According to GGA-PBEsol, arsenic substituting for oxygen (AsO) (site 1 of 4) in Sr₃Sn₂O₇ (Cmcm) (1/28 substitution) has a substitutional energy of 6.92 eV.
According to r²SCAN+rVV10, In substituting for Ge in GeSb4Se4 (P-3m1) (1 in 4) has a substitutional energy of -0.70 eV.
At the HSE06+D3(BJ) level, antimony substituting for indium (SbIn) in Bi2Te3-type indium(III) telluride (1/14 substitution) shows a substitutional energy of 0.31 eV.
At the HSE level, platinum substituting for silver (PtAg) in Ba₅Ag (P4/mmm) (1/4 substitution) shows a substitutional energy of -0.98 eV.
According to vdW-DF-cx, fluorine substituting for oxygen (FO) in La₅Si₃O (P6₃/mcm) (1/4 substitution) (remark: doubtful: it includes the strain energy of another functional's geometry) has a substitutional energy of 0.32 eV.
According to r²SCAN+rVV10, antimony substituting for tellurium (SbTe) (site 3 of 4) in TaMo₃S₄Te₄ (Pm) (1/8 substitution) has a substitutional energy of 1.09 eV.
According to MACE-MPA-0 (machine-learned potential), copper substituting for gold (CuAu) in Nb₂AuC (R-3m) (1/7 substitution) has a substitutional energy of 0.73 eV.
At the HSE level, tin substituting for germanium (SnGe) (9-fold site) in Ta₄Pt₅Ge₅ (P1) (1/10 substitution) (remark: doubtful: it includes the strain energy of another functional's geometry) shows a substitutional energy of 0.14 eV.